Computed values

| compound | space group | method | lowest optical phonon frequency at Γ (imaginary shown as negative) [cm-1] |
|---|---|---|---|
| Na5InO4 | P2/m, No. 10 | SevenNet-l3i5 (machine-learned potential) | 19.99 |